Simulation summary

| compound | space group | case | functional | remark | result |
|---|---|---|---|---|---|
| V2RuPt3Si4 | P-4m2 | pressurized to 15 GPa | DFT-PBEsol | - | volume 14.1 Å³/atom |
| Y2SnC | P63/mmc | uniaxially strained by -2.4% along [11-20] | DFT-HSE06 | - | volume 22.1 Å³/atom |
| Sr2LuNbO6 | C2/m | - | DFT-PBEsol | - | mean electron mass 0.76 m_e |
| TiAuGa | P-6m2 | - | PET-MAD-S 1.6 (machine-learned potential) | doubtful: it relaxed to a cell whose proportions differ from the given one's by over 8% | shear modulus (Hill average) 49.35 GPa; Young's modulus (Hill average) 131.3 GPa; elastic constant C11 226.3 GPa; elastic constant C12 133.9 GPa; elastic constant C13 95.24 GPa; elastic constant C33 132.2 GPa |
| SrScIr2Ga2 | P-3m1 | - | DFT-r2SCAN | - | elastic constant C33 112.8 GPa; elastic constant C44 37.51 GPa; Poisson's ratio (Hill average) 0.289; longitudinal speed of sound in a polycrystal 4.019 km/s; transverse speed of sound in a polycrystal 2.188 km/s; elastic Debye temperature 266.3 K |
| C2H7N3S2 | P-1 | - | r²SCAN+rVV10 | - | volume 9.6 Å³/atom |
| C6H6BFO2 | P21/c | +2% biaxial strain parallel to (010), zero out-of-plane strain | GW (G0W0@PBE) | - | computed band gap 6.45 eV |
| RbKNaP | P63mc | - | DFT-PBEsol | - | density 2.357 g/cm³; mean distance to the nearest neighbour 3.235 Å; lattice constant a 5.223 Å; lattice constant c 10.65 Å; mean distance from the P site to its 3 nearest neighbours 3.015 Å |
| FeOCl | - | atomically thin sheet | HSEsol | not the ground state | net moment 1.67 μB/atom |
| CsRbMgCrH6 | P3m1 | ↑↓↑↓ spin stacking of (10-11) planes | DFT-r2SCAN | - | volume 16.8 Å³/atom |
| MgCd2ZnTe4 | P-42m | - | DFT-HSE06 | - | energy of formation -0.70 eV/atom |
| Ti2Ru3IrCo2 | Pmm2 | - | DFT-r2SCAN | - | net moment 0.53 μB/atom |
| Pd2Cu3In2 | C2/m | - | DFT-HSE06 | - | energy of formation -0.35 eV/atom |
| Ba3Mg2Cu2As4 | P-3m1 | keeping the Ba3Mg2Cu2Sb4 lattice | DFT-r2SCAN | - | mean distance to the nearest neighbour 2.963 Å; mean distance from the As site to its first shell of neighbours 2.766 Å |
| ZrZn2 | Fd-3m | keeping the ZrCo2 lattice | DFT-r2SCAN | - | density of states within about 0.2 eV of the Fermi level 0.980 states/eV per atom |
| Mn3Co4 | I4mm | - | MEAM (force field) | - | elastic Debye temperature 307.6 K |